Computed values

crystal; space group; case; method; remark; result
BiF2Cl; #63; (001)-oriented surface, film 10.8 angstroms in thickness; HSEsol; doubtful: it includes the strain energy of another functional's geometry; surface energy 0.29 J/m²
Fr3HCl2; #164; Ba_Fr (next to 3 Cl and 3 H), 1-in-12 replacement; r2SCAN+D3(BJ); -; "net spin moment of the cell 0.995 μB; largest spin moment on one atom 0.059 μB"
scheelite-type calcium molybdenum oxide; -; (001)-oriented surface, film 8.5 angstroms in thickness; LDA; doubtful: it includes the strain energy of another functional's geometry; surface energy 0.74 J/m²
Zn2Hg3Te5; #5; -; PBEsol; -; volume 31.6 Å³ per atom
tetragonal scheelite bismuth orthovanadate; #88; Co_Bi, 1-in-4 replacement; PBEsol; -; "net spin moment of the cell 4 μB; largest spin moment on one atom 2.714 μB"
La2Rh2In; P4/mbm; Y substituting for La, 1 in 12; r2SCAN; -; density of states within about 0.4 eV of the Fermi level 0.600 states/eV per atom
Ru2TaHf3; #123; neutral V_Ta, 24-site supercell; PBEsol; -; density of states within about 0.4 eV of the Fermi level 0.643 states/eV per atom
lutetium monosilicide; #11; -; r2SCAN; -; "density of states within about 0.4 eV of the Fermi level 0.425 states/eV per atom; shear modulus (Hill average) 74.87 GPa; Young's modulus (Hill average) 180.3 GPa; Poisson's ratio (Hill average) 0.204; longitudinal speed of sound in a polycrystal 4.868 km/s; transverse speed of sound in a polycrystal 2.968 km/s"
Co2NbMg; #123; (110)-oriented surface, film 4.3 angstroms in thickness; r2SCAN; doubtful: it includes the strain energy of another functional's geometry; surface energy 1.89 J/m²
Al2AgPtTi2; #187; (11-20)-oriented surface, film 4.4 angstroms in thickness; optB88-vdW; -; density of states within about 0.2 eV of the Fermi level 1.366 states/eV per atom
Zr3Se4Te2; #12; two-dimensional crystal, 2L; r2SCAN; -; electron affinity 5.09 eV
Ni3PtFe4; #160; (11-20)-oriented surface, film 3.8 angstroms in thickness; PBEsol; -; work function 4.56 eV
Mo6ZrP4; #187; -; r2SCAN; -; density of states within about 0.4 eV of the Fermi level 0.650 states/eV per atom
AuCoHf2; #11; (010)-oriented surface, film 8.3 angstroms in thickness; HSE06; -; calculated band gap 0.00 eV
Zn6Au3La2; #157; neutral Au_La, 33-site supercell; r2SCAN; -; "mean outward shift of the defect site's first shell of neighbours -0.094 Å; largest shift of a host atom 0.600 Å"
ZnCePO; #166; neutral V_O, 32-site supercell; PBEsol; -; "mean outward shift of the defect site's first shell of neighbours 0.101 Å; largest shift of a host atom 0.110 Å"
AlPSiS; -; neutral S-on-P antisite in a sheet, 48-atom cell; PBEsol; doubtful; "net spin moment of the cell 0.475 μB; largest spin moment on one atom 0.005 μB"
NiWTi2; #225; Zr_Ti, 1-in-16 replacement; r2SCAN; -; density of states within about 0.4 eV of the Fermi level 0.626 states/eV per atom
Y5LaAs6; #12; (010)-oriented surface, film 18.5 angstroms in thickness; PBEsol; -; density of states within about 0.2 eV of the Fermi level 0.233 states/eV per atom
Ti2Ir2In; P4/mbm; neutral In-on-Ti antisite, 30-atom cell; r2SCAN+SOC; -; density of states within about 0.4 eV of the Fermi level 0.553 states/eV per atom
MgRb2Cl2I2; #139; -; r2SCAN; -; "lattice constant a 5.138 Å; lattice constant c 18.10 Å"
TiHf2Se4Te2; -; two-dimensional crystal; LDA; doubtful; density of states within about 0.4 eV of the Fermi level 0.305 states/eV per atom
Cu5Ni5Sc2; #47; -; r2SCAN; -; "lattice constant a 3.941 Å; lattice constant b 4.796 Å; lattice constant c 8.255 Å"
Pd4SeS7; #146; -; r2SCAN; -; density of states within about 0.4 eV of the Fermi level 0.567 states/eV per atom